| Crystal | Symmetry | Functional | Lowest zone-center optical phonon frequency (negative if imaginary) [1/cm] |
|---|---|---|---|
| MgLa2Li3Al4 | P-4m2 | PET-OMAD-S (machine-learned potential) | 64.71 |